Calculated properties

With rev-vdW-DF2 with HSE06 band edges, we obtain for substitutional Ge on the Si site in zircon-type hafnium orthosilicate (using elemental reference phases for the atomic chemical potentials) (remark: not checked against measurements) a ΔH_f (E_F = E_VBM + E_g/2) of 4.05 eV and a stable charge state q at midgap E_F of 0.00 e.

Calculations on Ni on Cd's site in zinc-blende CdS in F-43m (with the pure elements as reservoirs) with HSE (remark: a hybrid suits this metal reservoir poorly; not checked against measurements) yield a ΔH_f (E_F = E_VBM + E_g/2) of 0.49 eV, a stable charge state q at midgap E_F of 0.00 e and an E_form at the VBM (q = 0) of 0.49 eV.

Calculations on substitutional H on the O site in rhombohedral lanthanum aluminum oxide (using elemental reference phases for the atomic chemical potentials) with r²SCAN with HSE06 band edges (remark: not checked against measurements) yield a ΔH_f (E_F = E_VBM + E_g/2) of 3.98 eV and a stable charge state q at midgap E_F of 1 e.

With HSE, we obtain for substitutional Mg on the Dy site in C-type dysprosium(III) oxide (at the 8a Wyckoff position, CN = 6 (O), d_avg = 2.28 Å, Δμ_i = 0 for all exchanged species, referenced to the pure elements) (remark: the guest's 4f shell is frozen; not checked against measurements) a ΔH_f (E_F = E_VBM + E_g/2) of 3.72 eV, a stable charge state q at midgap E_F of -1 e, an E_form at the VBM (q = +3) of 3.91 eV, an E_form at the VBM (q = +2) of 4.22 eV, an E_form at the VBM (q = +1) of 4.62 eV and an E_form at the VBM (q = -1) of 6.45 eV.

With rev-vdW-DF2 with HSE06 band edges, we obtain for substitutional Hf on the La site in hexagonal lanthanum(III) oxide in No. 164 (using elemental reference phases for the atomic chemical potentials) (remark: not checked against measurements) a ΔH_f (E_F = E_VBM + E_g/2) of 0.12 eV and a stable charge state q at midgap E_F of 1 e.

With rev-vdW-DF2 with HSE06 band edges, we obtain for the N interstitial in ordered Ge₀.₂₅Si₀.₇₅ in No. 115 (ordered alloy, chemical potentials referenced to the elemental phases) (remark: a lower state may be missing; not checked against measurements) a ΔH_f (E_F = E_VBM + E_g/2) of 1.03 eV and a stable charge state q at midgap E_F of 0.00 e.

With r²SCAN with HSE06 band edges, we obtain for substitutional Si on the O site in cuprite (dicopper oxide) (using elemental reference phases for the atomic chemical potentials) (remark: not checked against measurements) a ΔH_f (E_F = E_VBM + E_g/2) of 3.61 eV and a stable charge state q at midgap E_F of 0.00 e.

Calculations on substitutional Ru on the Ga site in GaP (gallium(III) phosphide) (using elemental reference phases for the atomic chemical potentials) with HSE (remark: a hybrid suits this metal reservoir poorly; not checked against measurements) yield a ΔH_f (E_F = E_VBM + E_g/2) of 1.64 eV, a stable charge state q at midgap E_F of 0.00 e, an E_form at the VBM (q = +1) of 0.90 eV, an E_form at the VBM (q = 0) of 1.64 eV, an E_form at the VBM (q = -1) of 3.00 eV and an E_form at the VBM (q = -2) of 5.13 eV.

With rev-vdW-DF2 with HSE06 band edges, we obtain for substitutional Mg on the Al site in ordered Ga₀.₁₂₅Al₀.₈₇₅N in No. 8 (ordered alloy, Wyckoff position 2a, coordinated by 4 N at an average distance of 1.90 Å, chemical potentials referenced to the elemental phases) (remark: not checked against measurements) a ΔH_f (E_F = E_VBM + E_g/2) of 1.84 eV and a stable charge state q at midgap E_F of -1 e.

Calculations on the Si interstitial in CuAu-ordered Ga₀.₅Al₀.₅As in No. 115 (ordered alloy, chemical potentials referenced to the elemental phases) with rev-vdW-DF2 with HSE06 band edges (remark: a lower state may be missing; not checked against measurements) yield a ΔH_f (E_F = E_VBM + E_g/2) of 3.51 eV and a stable charge state q at midgap E_F of 0.00 e.

With HSE, we obtain for interstitial C in Ta3N5 in Cmcm (with the pure elements as reservoirs) (remark: a lower state may be missing; not checked against measurements) a ΔH_f (E_F = E_VBM + E_g/2) of 0.47 eV, a stable charge state q at midgap E_F of 4 e, an E_form at the VBM (q = +4) of -4.07 eV, an E_form at the VBM (q = +2) of -0.39 eV and an E_form at the VBM (q = -2) of 7.18 eV.

Calculations on substitutional Co on the In site in InP (indium(III) phosphide) (using elemental reference phases for the atomic chemical potentials) with HSE (remark: a hybrid suits this metal reservoir poorly; not checked against measurements) yield a ΔH_f (E_F = E_VBM + E_g/2) of 0.51 eV, a stable charge state q at midgap E_F of -1 e, an E_form at the VBM (q = 0) of 1.07 eV and an E_form at the VBM (q = -1) of 1.22 eV.